Simulation summary

r2SCAN on r2SCAN+rVV10 geometries run on hydroxylated monoclinic ZrO2(-111) surface (4.5 bridging OH/nm²), surface Zr atom (bonded to 6 O, and to N of the adsorbate; 1.8 Å below the adsorbate-free surface's top heavy atom; one of 2 alike) beside reacted benzotriazole (split into C6H4N3 (on Zr) and H (on O)), coverage 0.75 per nm² (remark: other products may be lower) finished: ground-state q_Bader(Zr) = 2.63 e, Bader charge on core-ionised Zr, counting the hole's positive charge = 2.67 e, peak-to-peak variation of the initial-state zirconium 3d5/2 shift among like atoms = 0.26 eV
r2SCAN on r2SCAN+rVV10 geometries run on clean a-InGaZnO4 slab, Zr atom (bonded to 4 N, and to 2 O of the surface) of intact adsorbed Zr(NMe2)4, coverage 0.86 per nm² (remark: one small patch, and a learned potential made the glass; partly dissociated, with a bond stretched by over 18%) finished: ground-state q_Bader(Zr) = 2.53 e, Bader charge on core-ionised Zr, counting the hole's positive charge = 2.46 e, gain in QTAIM electron population of the adsorbate due to the core hole (exaggerates the charge transfer) = 0.39
r2SCAN+rVV10 run on Zr (single atom) / free-standing 1L h-BN with one V_N, where it lands from above finished: Bader charge of Zr = 0.93 e, μ_Zr (Hirshfeld) = 0.68 μ_B, total magnetization = 1 μ_B, nearest-neighbour Zr–B distance = 2.28 Å
r2SCAN on r2SCAN+rVV10 geometries run on Ru(0001), with a quarter layer of O in hcp hollows (2×2), Zr atom (bonded to 4 N, and to O and Ru of the surface) of intact adsorbed Zr(NMe2)4, coverage 0.99 per nm² finished: ground-state q_Bader(Zr) = 2.33 e, Bader charge on core-ionised Zr, counting the hole's positive charge = 2.13 e, gain in QTAIM electron population of the adsorbate due to the core hole (exaggerates the charge transfer) = 0.89
r2SCAN meta-GGA run on Pt (space group Fm-3m), Zr on Pt's site at the coherent twin boundary on (111) finished: Bader charge on Zr at the site closest to the fault plane = 1.94 e, nearest-neighbor distance of Zr on the site nearest the fault plane = 2.789 Å, QTAIM charge of Zr at a site remote from the fault = 1.94 e, distance between Zr and its closest neighboring atom, far from the fault = 2.781 Å, relaxation volume Ω_rel in the bulk-like region distant from the fault = 4.2 Å3
r2SCAN+rVV10 run on single Zr atom on freestanding 1T-PtSe2 monolayer with one Se vacancy in the top Se layer, where it lands from below finished: Bader charge of Zr = 1.71 e, μ_Zr (Hirshfeld) = 0.01 μ_B, total magnetization = 2 μ_B, nearest-neighbour Zr–Se distance = 2.45 Å, nearest-neighbour Zr–Pt distance = 3.02 Å
r2SCAN meta-GGA run on monoclinic HfO4Zr (space group Pc), H_{i}–Va_{Zr}, polar orthorhombic phase, Hf and Zr in alternate (001) planes, charge -1, atom: Zr with 6 O at 2.00 to 2.27 Å, 3.7 Å from the defect finished: Zr Bader charge q (ground state) = 2.63 e, shift in the QTAIM atomic charge of Zr from its value in the defect-free crystal = -0.04 e
r2SCAN meta-GGA run on orthorhombic Hf0.5Zr0.5O2 between TiN(111) electrodes, Zr atom (bonded to 7 O at 2.02 to 2.36 Å; 5.3 Å into the orthorhombic Hf0.5Zr0.5O2 from the electrode's outer plane that the polarization points away from) (the lower in binding energy of 2 such) in a stack (remark: one small model of the interface; the stack's own moments are left out) finished: q_Bader(Zr) in the ground state = 2.69 e
r2SCAN on r2SCAN+rVV10 geometries run on bare Si(100), with buckled dimers (p(2×2)), Zr atom (bonded to 4 Cl, and to 2 Si of the surface) of intact adsorbed ZrCl4, coverage 0.85 per nm² (remark: partly dissociated, with a bond stretched by over 18%; at best metastable, as a reacted form is lower; less sure, as electrons probably drifted into a level that the hole pulls down) finished: Bader charge on core-ionised Zr, counting the hole's positive charge = 1.71 e, gain in QTAIM electron population of the adsorbate due to the core hole (exaggerates the charge transfer) = 0.88
r2SCAN (VASP) run on cubic AlN (space group F-43m), zirconium replacing aluminum at the intrinsic stacking fault on the (111) plane, charge +1 finished: Bader charge on Zr at the site closest to the fault plane = 2.3 e, distance from Zr on the site closest to the fault plane to its nearest N neighbor = 2.039 Å, off-center displacement of Zr at the site closest to the fault plane = 0.05 Å, QTAIM charge of Zr at a site remote from the fault = 2.3 e, shortest Zr–N bond length far from the fault = 2.039 Å, off-site shift Δr(Zr) at a site remote from the fault = 0.01 Å
r2SCAN on r2SCAN+rVV10 geometries run on (101) face of alpha-cristobalite SiO2 carrying 4.9 hydroxyls per square nanometre as single silanols, Zr atom (in Cl2H2NZr; bonded to N and 2 Cl, and to 2 O of the surface) of the adsorbed product of the step O-ZrCl3* + NH3 → O-ZrCl2(NH2)* + HCl (earlier: ZrCl4 binds at O-H and loses Cl as HCl), coverage 0.61 per nm² (remark: the product may have lower forms) finished: ground-state q_Bader(Zr) = 2.51 e, Bader charge on core-ionised Zr, counting the hole's positive charge = 2.50 e, gain in QTAIM electron population of the adsorbate due to the core hole (exaggerates the charge transfer) = 0.33
r2SCAN meta-GGA run on amorphous ZrO2 between TiN(001) electrodes, Zr atom (bonded to 6 O at 2.04 to 2.23 Å; 5.5 Å into the amorphous ZrO2 from the electrode's outer plane) in a stack (remark: one small model of the interface; the stack has a lower, rebuilt form) finished: q_Bader(Zr) in the ground state = 2.67 e